{"formula": "antifluorite dipotassium monosulfide", "case": "(111) surface plane, 8.5-Å-thick slab", "xc": "PBE", "remark": "doubtful: it includes the strain energy of another functional's geometry", "surface energy [J/m²]": 0.2}
{"formula": "orthorhombic Ga3As2Sb", "sg": "Imm2, no. 44", "case": "(010) surface plane, 12.5-Å-thick slab", "xc": "SevenNet-l3i5 (machine-learned potential)", "surface energy [J/m²]": 0.6}
{"formula": "rhombohedral ordered ZnS0.5Se0.5", "sg": "R3m, no. 160", "case": "(11-20) surface plane, 3.9-Å-thick slab", "xc": "LDA", "remark": "doubtful: it includes the strain energy of another functional's geometry", "surface energy [J/m²]": 0.5}
{"formula": "orthorhombic platinum monosilicide", "case": "(001) surface plane, 6.0-Å-thick slab", "xc": "SevenNet-l3i5 (machine-learned potential)", "surface energy [J/m²]": 1.2}
{"formula": "monoclinic SnGe4Se2Te3", "sg": "Cm, no. 8", "case": "(010) surface plane, 6.2-Å-thick slab", "xc": "PBEsol", "surface energy [J/m²]": 0.4}
{"formula": "full-Heusler VMn2Al", "case": "(110) surface plane, 8.1-Å-thick slab", "xc": "LDA", "remark": "doubtful: it includes the strain energy of another functional's geometry", "surface energy [J/m²]": 3.0}
{"formula": "hcp Re", "sg": "P63/mmc", "case": "(11-20) surface, 4.1 Å film", "xc": "PBEsol", "surface energy [J/m²]": 3.7}
{"formula": "4H-metallic silver", "case": "(10-10) surface plane, 7.6-Å-thick slab", "xc": "PBEsol", "remark": "doubtful: it includes the strain energy of another functional's geometry", "surface energy [J/m²]": 1.0, "expt.": "Ag (Fm-3m): mean surface energy = 1.1 J/m²"}
{"formula": "trigonal ordered In0.5Ga0.5P", "sg": "P3m1, no. 156", "case": "(11-20) surface plane, 10.0-Å-thick slab", "xc": "PBEsol+D3", "remark": "doubtful: it includes the strain energy of another functional's geometry", "surface energy [J/m²]": 0.8}
{"formula": "molybdenum", "case": "(111) surface plane, 4.5-Å-thick slab", "xc": "BLYP", "surface energy [J/m²]": 2.4, "expt.": "Mo (Im-3m): mean surface energy = 1.96 J/m² (at melting point)"}
{"formula": "trigonal La2YLuO6", "sg": "P3m1, no. 156", "case": "(11-20) surface plane, 5.6-Å-thick slab", "xc": "SevenNet-0 (machine-learned potential)", "surface energy [J/m²]": 1.1}
{"formula": "tetragonal PtCuAl4", "sg": "I422, no. 97", "case": "(100) surface plane, 12.3-Å-thick slab", "xc": "PBE", "surface energy [J/m²]": 1.3}
{"formula": "cubic MoTi", "sg": "Pm-3m, no. 221", "case": "(110) surface plane, 6.6-Å-thick slab", "xc": "PBEsol", "surface energy [J/m²]": 2.3}
{"formula": "L12 HfIr3", "case": "(111) surface plane, 4.5-Å-thick slab", "xc": "r2SCAN", "remark": "doubtful: it includes the strain energy of another functional's geometry", "surface energy [J/m²]": 2.5}
{"formula": "tetragonal ordered W0.2Mo0.8", "sg": "I4/m, no. 87", "case": "(110) surface plane, 4.9-Å-thick slab", "xc": "r2SCAN", "remark": "doubtful: it includes the strain energy of another functional's geometry", "surface energy [J/m²]": 3.3}
{"formula": "monoclinic GeSiN2O", "sg": "Cc, no. 9", "case": "(010) surface plane, 11.2-Å-thick slab", "xc": "LDA", "surface energy [J/m²]": 2.1}
{"formula": "rhombohedral AlVC2", "sg": "R3m, no. 160", "case": "(11-20) surface plane, 6.5-Å-thick slab", "xc": "PBEsol", "surface energy [J/m²]": 2.2}
{"formula": "tetragonal ordered In0.4Ga0.6As", "sg": "I-4m2, no. 119", "case": "(100) surface plane, 8.2-Å-thick slab", "xc": "PBE", "remark": "doubtful: it includes the strain energy of another functional's geometry", "surface energy [J/m²]": 0.5}
{"formula": "TiMoPt2Ni2", "sg": "Cm", "case": "(010) surface, 5.5 Å film", "xc": "PBEsol", "surface energy [J/m²]": 2.5}
{"formula": "TaNbC2", "sg": "P-6m2", "case": "(11-20) surface, 3.7 Å film", "xc": "r2SCAN", "surface energy [J/m²]": 2.3}
{"formula": "rhombohedral CdHgSTe", "sg": "R3m, no. 160", "case": "(11-20) surface plane, 8.7-Å-thick slab", "xc": "PBEsol", "surface energy [J/m²]": 0.2}
{"formula": "HfC", "sg": "P63/mmc", "case": "(0001) surface, 4.6 Å film", "xc": "PBEsol", "remark": "doubtful: it includes the strain energy of another functional's geometry", "surface energy [J/m²]": 1.9, "expt.": "HfC (phase not stated): mean surface energy = 2.13 J/m² (1723 K, multiphase equilibrium)"}
{"formula": "half-Heusler NiMnSb", "sg": "F-43m", "case": "(110) surface, 4.1 Å film", "xc": "LDA", "remark": "doubtful: it includes the strain energy of another functional's geometry", "surface energy [J/m²]": 1.7}
{"formula": "NbFeCoSi", "sg": "F-43m", "case": "(110) surface, 4.1 Å film", "xc": "MACE-MPA-0 (machine-learned potential)", "surface energy [J/m²]": 1.8}
{"formula": "copper", "case": "(001) surface plane, 5.5-Å-thick slab", "xc": "PBE", "surface energy [J/m²]": 1.4, "expt.": "Cu (Fm-3m): mean surface energy = 1.7 J/m² (approximate, solid-vapour)"}
{"formula": "trigonal Ga3PAsSb", "sg": "P3m1, no. 156", "case": "(11-20) surface plane, 8.1-Å-thick slab", "xc": "optB88-vdW", "remark": "doubtful: it includes the strain energy of another functional's geometry", "surface energy [J/m²]": 0.6}
{"formula": "Cu3Au-type MnNi3", "case": "(111) surface plane, 4.0-Å-thick slab", "xc": "LDA", "remark": "doubtful: it includes the strain energy of another functional's geometry", "surface energy [J/m²]": 3.0}
{"formula": "orthorhombic zirconium disilicide", "sg": "Fddd, no. 70", "case": "(001) surface plane, 11.2-Å-thick slab", "xc": "RPBE", "remark": "doubtful: it includes the strain energy of another functional's geometry", "surface energy [J/m²]": 1.5}
{"formula": "orthorhombic TiNbSi4", "sg": "F222, no. 22", "case": "(110) surface plane, 4.2-Å-thick slab", "xc": "LDA", "remark": "doubtful: it includes the strain energy of another functional's geometry", "surface energy [J/m²]": 2.2}
{"formula": "orthorhombic ordered CuIn0.5Al1.5", "sg": "Fmm2, no. 42", "case": "(110) surface plane, 6.6-Å-thick slab", "xc": "PBE", "surface energy [J/m²]": 0.8}
{"formula": "rhombohedral bismuth arsenide", "sg": "R3m, no. 160", "case": "(11-20) surface plane, 8.4-Å-thick slab", "xc": "PET-OMat-S (machine-learned potential)", "surface energy [J/m²]": 0.3}
{"formula": "tetragonal Ag2CoSn", "sg": "P4/nmm, no. 129", "case": "(100) surface plane, 8.2-Å-thick slab", "xc": "optB88-vdW", "remark": "doubtful: it includes the strain energy of another functional's geometry", "surface energy [J/m²]": 1.2}